Simulation summary

* orthorhombic EuAuIn (Pnma): DFT (r2SCAN) spectral width of the indefinite-permittivity range 0.00 eV, average imaginary part of the interband relative permittivity (800–2500 nm) 42
* monoclinic Ca2LaYS4 (P2/m): DFT (r2SCAN) spectral width of the indefinite-permittivity range 0.00 eV, average imaginary part of the interband relative permittivity (800–2500 nm) 3.2
* rhombohedral SrCaMg2Ag4 (R-3m): DFT (r2SCAN) spectral width of the indefinite-permittivity range 0.00 eV, average imaginary part of the interband relative permittivity (800–2500 nm) 22
* NiRhIn2 (P4/mmm): DFT (r2SCAN) spectral width of the indefinite-permittivity range 0.00 eV, average imaginary part of the interband relative permittivity (800–2500 nm) 16
* tetragonal Sr2PdAg3Sn4 (P-4m2): DFT (r2SCAN) spectral width of the indefinite-permittivity range 0.00 eV, average imaginary part of the interband relative permittivity (800–2500 nm) 29
* orthorhombic Sr2IrAuAl4 (Amm2): DFT (r2SCAN) spectral width of the indefinite-permittivity range 0.00 eV, average imaginary part of the interband relative permittivity (800–2500 nm) 30
* tetragonal Fe5B2P (I4/mcm): DFT (r2SCAN) spectral width of the indefinite-permittivity range 0.00 eV, average imaginary part of the interband relative permittivity (800–2500 nm) 41
* CaYRhPd (P4mm): DFT (r2SCAN) spectral width of the indefinite-permittivity range 0.00 eV, average imaginary part of the interband relative permittivity (800–2500 nm) 52